{"formula": "Ge", "case": "N-vacancy complex (N_Ge–Vac_Ge), at the measured lattice, charge 0, spin 1/2, about Cs symmetry, nucleus: Ge with 4 Ge at 2.45 to 2.47 Å, 2.47 Å from the atom with the most spin, mean of 2 alike", "xc": "HSE06", "remark": "probably depends on the cell's size; sensitive to the k-mesh; rough, as it's sensitive to the k-mesh; the isotropic part lacks core polarization", "principal ⁷³Ge hyperfine value (smallest in size) [MHz]": -2.98, "principal ⁷³Ge hyperfine value (middle in size) [MHz]": -3.87, "principal ⁷³Ge hyperfine value (largest in size) [MHz]": -10.7}